With PBEsol, we obtain for monoclinic Na$_2$PdZnO$_4$ in P2/m a mean distance from Na to its 6 nearest neighbours of 2.373 Å.
Calculations on a neutral Zr-on-Ge antisite in Zr5Ge2Sb in Fmmm (32-atom cell, from the pure elements) with PET-MAD-S 1.6 (machine-learned potential) yield a defect formation energy of 3.3 eV.
With r2SCAN, we obtain for monoclinic GeSiS$_3$ in P2$_1$/c a hole mass (harmonic mean over directions) of 3.402 m_e.
Calculations on the (101) tetragonal Pd$_2$Au$_2$Al surface in I4/mmm (8.6 Å thick) with mBEEF (remark: doubtful: it includes the strain energy of another functional's geometry) yield a surface energy of 1.4 J/m².
Calculations on trigonal SiBiTe$_3$ in P$\bar{3}$1m with r2SCAN+D3(BJ) yield a volume of 34 Å³ per atom.
With r2SCAN, we obtain for Zn substituting for Co (site 1 of 2) in Sc5Co4Ni in P4/mmm (1 in 16) a density of states within about 0.4 eV of the Fermi level of 0.440 states/eV per atom, a spin polarisation near the Fermi level of 16.36 %, a net spin moment of the cell of 6.526 μB and a largest spin moment on one atom of 1.312 μB.
Calculations on monoclinic Ag$_4$Al$_3$GaS$_8$ in C2 with rMS-RPBEl (remark: doubtful: it includes the strain energy of another functional's geometry) yield an energy of mixing from AgGaS2 and AgAlS2 in the I-42d structure of 0.790 meV/atom.
With r2SCAN, we obtain for the (101) tetragonal Ba$_4$AsP surface in P4/mmm (17.6 Å thick) a density of states within about 0.2 eV of the Fermi level of 0.593 states/eV per atom.
Calculations on the (110) tetragonal DyVO$_4$ surface in I4$_1$/amd (5.0 Å thick) with HSEsol yield an electron affinity of 4.0 eV.
Calculations on orthorhombic Sr$_2$MnCu$_3$Ge$_4$ in C222 with r2SCAN yield a density of states within about 0.4 eV of the Fermi level of 0.389 states/eV per atom, a spin polarisation near the Fermi level of 13.78 % and a largest spin moment on one atom of 3.791 μB.
Calculations on the (100) tetragonal Pd$_7$In surface in I4/mmm (3.9 Å thick) with SG4 yield a density of states within about 0.2 eV of the Fermi level of 1.655 states/eV per atom.
Calculations on monoclinic Mo$_5$Al$_3$ in C2/c with HSE06 yield a density of states within about 0.4 eV of the Fermi level of 0.435 states/eV per atom.
Calculations on triclinic Cs$_6$Sn$_2$Bi$_5$Sb in P1 with PET-MAD-S 1.6 (machine-learned potential) yield a volume of 48 Å³ per atom.
With r2SCAN+D3(BJ), we obtain for triclinic AgGaP$_2$Se$_5$S in P1 an energy of formation of -0.3 eV per atom.
With HSE06, we obtain for A15 Ta$_3$Si an energy of formation of -0.3 eV per atom. Measurements on Ta3Si (P42/n) find a formation enthalpy of -36.9 kcal/mol (298 K).
Calculations on rhombohedral LaYBiTe in R3m with PBEsol yield a volume of 32 Å³ per atom.